DD-PBE0 on HSE06 geometries gives an Au dopant on a Zn site in zincite (ZnO) (charge +2, spin 1/2, about Cs symmetry, nucleus: Zn with 4 O at 1.93 to 2.05 Å, 2.03 Å from the atom with the most spin) (remark: the isotropic part lacks core polarization) an isotropic hyperfine coupling constant of ⁶⁷Zn of -10.2 MHz and an axial hyperfine parameter b(⁶⁷Zn) (where A∥ = a + 2b) of 0.51 MHz.
PBEsol on HSE06 geometries predicts that an Al dopant on a Zn site neighboring the O self-interstitial in indium gallium zinc oxide (InGaZnO4) [P2/m] (Ga and Zn ordered in rows, charge 0, spin 1/2, about C1 symmetry, nucleus: Zn with 5 O at 2.00 to 2.22 Å, 2.38 Å from the atom with the most spin) (remark: this charge is never the stable one; the isotropic part lacks core polarization) has an isotropic hyperfine coupling constant of ⁶⁷Zn of -4.25 MHz and an axial hyperfine parameter b(⁶⁷Zn) (where A∥ = a + 2b) of 2.28 MHz.